Computed values

crystal  symmetry  functional  result
Ba₂NbO₉P₂F  P2₁, no. 4  r2SCAN  electron m* (∥ c) 1.8 m_0; electron effective mass along [010] 2.3 m_0
ordered K₁.₅Na₀.₅BeF₄  P3̄m1, no. 164  r2SCAN  electron mass m* in the basal (ab) plane 0.57 m_0; electron m* (∥ c) 0.59 m_0
Ag2GaSbSe4  I-4  r2SCAN+rVV10  electron mass m* in the basal (ab) plane 0.66 m_0; electron m* (∥ c) 0.42 m_0
C₅H₈N₄O₄  Cc, no. 9  r2SCAN+rVV10  electron m* (∥ c) 2.4 m_0; electron effective mass along [010] 4.5 m_0
C10H20CuN2O4  P1  r2SCAN+rVV10  electron effective mass m* along a direction tilted 15° from the reciprocal axis b* 15 m_0
C10H12Br2O2  P-1  r2SCAN+rVV10  electron effective mass m* along a direction tilted 4° from the reciprocal axis b* 0.72 m_0; effective electron mass at 2° to the a direction 16 m_0
VNbPbO₆  P3, no. 143  r2SCAN  electron mass m* in the basal (ab) plane 3.0 m_0; electron m* (∥ c) 3.9 m_0
Cd₂BaAs₂S₆  Cmce, no. 64  r2SCAN+rVV10  electron effective mass along [010] 0.30 m_0; m_e*[100] 0.37 m_0; electron m* (∥ c) 0.72 m_0